| crystal | case | method | remark | result |
|---|---|---|---|---|
| the reaction Al(CH3)3* → Al(CH3)2* + CH3* on Ru(0001) precovered with 5.9 Cl per nm² | 1.02 nm² cell | rev-vdW-DF2 | - | length of the breaking Al-C bond in the transition state 2.52 Å; abs(ν_imag) at the TS, rigid slab 128 cm-1; q_ads(TS), net Bader charge 0.63 e; ZPE difference between transition state and initial state 0.00 eV |
| the reaction Al(CH3)2* → Al(CH3)* + CH3* on Al/Cu-terminated θ-CuAl2(101) | - | rev-vdW-DF2 | - | length of the breaking Al-C bond in the transition state 2.56 Å; abs(ν_imag) at the TS, rigid slab 86 cm-1; q_ads(TS), net Bader charge 0.13 e; ZPE difference between transition state and initial state 0.00 eV |
| reaction AlH(CH3)2* → AlH(CH3)* + CH3* on Al-terminated γ-TiAl(110) precovered with 8.8 Cl per nm² | periodic surface cell of 1.37 square nanometres | rev-vdW-DF2 | the layer has a lower arrangement that the search missed; the surface itself rearranges; counts from the reactant's rearranged layer; the top may be too high, as its layer is in a higher form than the reactant's; the search may have missed a lower arrangement of the layer; may include a further rebuilding of the surface; the layer is metastable | length of the breaking Al-C bond in the transition state 2.46 Å; abs(ν_imag) at the TS, rigid slab 7 cm-1; q_ads(TS), net Bader charge -0.59 e; ZPE difference between transition state and initial state 0.01 eV |
| the reaction Al(CH3)* + H* → Al* + CH4* on Rh(100) | - | rev-vdW-DF2 | - | length of the breaking Al-C bond in the transition state 2.17 Å; C···H distance in the TS geometry (bond making) 1.49 Å; abs(ν_imag) at the TS, rigid slab 1180 cm-1; q_ads(TS), net Bader charge 1.43 e; ZPE difference between transition state and initial state -0.02 eV |